Calculated properties

## MnAg$_{2}$Zn$_{4}$ in Cmmm, #65
r²SCAN results
resistivity times mean free path along worst axis: 11.3 ×10⁻¹⁶ Ω m²
spin polarisation of current: 41 %

## Ba$_{2}$AgAu$_{2}$ in Immm, #71
r²SCAN results
calculated band gap: 0.00 eV

## TaOI$_{2}$ in C2/m, #12
r2SCAN+rVV10 results
bulk over shear modulus: 1.50
longitudinal sound speed: 3.45 km/s
transverse sound speed: 2.05 km/s
mean sound speed: 2.27 km/s
Debye temperature: 226 K
minimum lattice thermal conductivity: 0.47 W/(m K)

## LaRh$_{2}$Zn$_{9}$ in I4$_{1}$/amd, #141
r²SCAN results
interband ε2 (0.5 eV): 110
interband ε2 (0.75 eV): 67
interband ε2 (1 eV): 45
interband ε2 (1.25 eV): 31
interband ε2 (1.5 eV): 26
interband ε2 (2 eV): 19